Q: What does HSE06 give for ε-FeSi [P213] (-4.5% biaxial strain in the (110) plane) (remark: doubtful: two programs disagree under PBEsol)?
A: The reflectance at 589 nm is 39.36 %, the refractive index at 589 nm is 4.332, the extinction coefficient at 589 nm is 0.378 and the refractive index at 193 nm is 2.896.

Task: estimate the r2SCAN result for Mg4GaSn5 [P4/mmm].
Answer: reflectance at 589 nm 71.30 %, refractive index at 193 nm 0.235 and extinction coefficient at 193 nm 2.053

Task: estimate the r2SCAN result for AlMn4Ti [F-43m] (-4.5% biaxial strain in the (111) plane).
Answer: reflectance at 589 nm 67.68 % and refractive index at 193 nm 1.065

Q: What does LAK give for PbFeCaSrO6 [F-43m]?
A: The reflectance at 589 nm is 11.84 %, the refractive index at 589 nm is 1.862, the extinction coefficient at 589 nm is 0.507, the refractive index at 193 nm is 2.005 and the extinction coefficient at 193 nm is 0.649.

Q: What does rev-vdW-DF2 give for TiSnPtSe6 [P3m1] (+1% uniaxial strain along [1-100])?
A: The reflectance at 589 nm is 46.48 %, the refractive index at 589 nm is 3.479, the extinction coefficient at 589 nm is 2.437, the refractive index at 193 nm is 1.378 and the extinction coefficient at 193 nm is 2.129.

Q: What does r2SCAN give for WTa2Hf3N6 [P3m1] (remark: doubtful: two programs disagree under PBEsol)?
A: The reflectance at 589 nm is 40.19 %, the extinction coefficient at 589 nm is 1.967 and the extinction coefficient at 193 nm is 1.558.

Experiment gives unstrained WO3 (P21/c) a refractive index of 2.5 (single crystal, 298 K, mean of principal indices, modified Chaulnes method).
Task: estimate the HSE06+BSE result for WO3 [P6322] (on the lattice of TeO3).
Answer: reflectance at 589 nm 27.26 % and refractive index at 589 nm 3.185

Q: What does r2SCAN give for Ni3NbGe2 [P63/mmc]?
A: The reflectance at 589 nm is 52.40 %, the refractive index at 589 nm is 3.612, the extinction coefficient at 589 nm is 3.014, the refractive index at 193 nm is 1.995 and the extinction coefficient at 193 nm is 2.626.

Q: What does r2SCAN give for pyrite-type PdS2 [Pa-3] (at 4 GPa)?
A: The reflectance at 589 nm is 21.92 %, the refractive index at 589 nm is 2.375, the refractive index at 193 nm is 1.921 and the extinction coefficient at 193 nm is 1.248.

Q: What does MS-PBEl give for In3Al3PSb5 [Pmm2]?
A: The reflectance at 589 nm is 70.83 %, the refractive index at 589 nm is 3.404 and the extinction coefficient at 193 nm is 2.395.

Q: What does r2SCAN give for Hg8S3Se4Te [P4/mmm]?
A: The reflectance at 589 nm is 40.96 %, the refractive index at 589 nm is 3.804, the extinction coefficient at 589 nm is 1.641, the refractive index at 193 nm is 1.159 and the extinction coefficient at 193 nm is 1.406.

Task: estimate the r2SCAN result for Cu5AgRu2 [P3m1] (+3% uniaxial strain along [0001]).
Answer: reflectance at 589 nm 68.11 %, refractive index at 589 nm 2.496, extinction coefficient at 589 nm 4.369, refractive index at 193 nm 0.956 and extinction coefficient at 193 nm 1.843

Q: What does PBEsol give for AlBPSb [Pm] (-3% biaxial strain in the (001) plane, other dimensions held)?
A: The reflectance at 589 nm is 36.78 %, the refractive index at 589 nm is 3.922, the extinction coefficient at 589 nm is 0.767, the refractive index at 193 nm is 1.308 and the extinction coefficient at 193 nm is 2.820.

Q: What does PBEsol give for V5Ru4Ni [P4/mmm]?
A: The reflectance at 589 nm is 65.89 %, the refractive index at 589 nm is 4.677, the extinction coefficient at 589 nm is 4.756, the refractive index at 193 nm is 0.785 and the extinction coefficient at 193 nm is 2.662.

Task: estimate the PBEsol result for RuAl2 [I4/mmm] (-1% uniaxial strain along [110]).
Answer: reflectance at 589 nm 44.54 %, refractive index at 589 nm 4.832, extinction coefficient at 589 nm 0.915, refractive index at 193 nm 2.227 and extinction coefficient at 193 nm 2.904

Q: What does r2SCAN give for Hf3Sn [Pm-3m] (remark: doubtful: two programs disagree under PBEsol)?
A: The reflectance at 589 nm is 52.34 %, the extinction coefficient at 589 nm is 2.901 and the refractive index at 193 nm is 2.103.